DFT results

We ran BEEF-vdW on Ag substituting for Cu in UCuAs2 (P4/nmm) (1 in 8) (remark: doubtful: it includes the strain energy of another functional's geometry) and found that its substitutional energy is 0.5 eV.
When As_Se in trigonal Sn3SeTe2 (P-3m1, no. 164) (1 in 4) is calculated with GGA-PBEsol (remark: doubtful), the substitutional energy is 0.8 eV.
We ran DFT-LDA on P_Sb in tetragonal Ga4GeSb2Te (I-42m, no. 121) (1 in 10) (remark: doubtful: it includes the strain energy of another functional's geometry) and found that its substitutional energy is -0.3 eV.
When Sn_C (site 6 of 8) in monoclinic W3Si5C8 (Pm, no. 6) (1 in 16) is calculated with GGA-PBEsol, the substitutional energy is 3.0 eV.
When Y_Sc in cubic Al2ScLa (Fm-3m, no. 225) (1 in 8) is calculated with r²SCAN+rVV10, the substitutional energy is -0.1 eV.
We ran r²SCAN on Sb_As in tetragonal RhLaAsO (P4/nmm, no. 129) (1 in 8) and found that its substitutional energy is 0.5 eV.
When Ge_Ir in trigonal SnIr (P-3m1, no. 164) (1 in 18) is calculated with optB88-vdW (remark: doubtful: it includes the strain energy of another functional's geometry), the substitutional energy is 0.5 eV.
We ran AM05 on Li substituting for Na (site 2 of 3) in Na2PdO3 (C2/m) (1 in 12) (remark: doubtful: it includes the strain energy of another functional's geometry) and found that its substitutional energy is -0.9 eV.
When Mo_Ti (site 2 of 2) in rhombohedral CrTi3C4 (R-3m, no. 166) (1 in 12) is calculated with GGA-PBEsol (remark: doubtful: the cells may differ in a second way, such as a distortion that only some of them made, so their differences needn't come from the stated change), the substitutional energy is 1.2 eV.
We ran r²SCAN on Ir_Rh in cubic RhAgCaH6 (F-43m, no. 216) (1 in 4) and found that its substitutional energy is -0.5 eV.
When Al substituting for Pd in PdSe2 (Pa-3) (1 in 8) is calculated with r²SCAN+rVV10, the substitutional energy is -0.6 eV.
We ran MACE-MPA-0 (machine-learned potential) on Ti_Cu in cubic CuBC4N4 (P-43m, no. 215) (1 in 4) and found that its substitutional energy is -2.9 eV.
When Ga_Zn (next to 4 Ru and 8 Zn) in monoclinic Zn5Ag2Ru (C2/m, no. 12) (1 in 20) is calculated with PET-OMAD-S (machine-learned potential), the substitutional energy is -0.1 eV.
When As_S in trigonal Pt2SSeTe2 (P-3m1, no. 164) (1 in 6) is calculated with DFT-LDA (remark: doubtful: it includes the strain energy of another functional's geometry), the substitutional energy is 0.3 eV.
When Ga_Ti in tetragonal TiHfN2O (I4mm, no. 107) (1 in 5) is calculated with HSE (remark: doubtful: it includes the strain energy of another functional's geometry), the substitutional energy is 6.1 eV.
When Mg_Nb (11-fold site) in orthorhombic Nb5Si3 (Fmmm, no. 69) (1 in 20) is calculated with TM (remark: doubtful: it includes the strain energy of another functional's geometry), the substitutional energy is 1.8 eV.